Simulation summary

VTiB₆ in Cm by LDA (remark: doubtful: it includes the strain energy of another functional's geometry) → heat of formation -0.56 eV/atom
NaNbO3 in Pm-3m by v2-sregTM (remark: doubtful) → conduction-band effective mass 0.41 m_e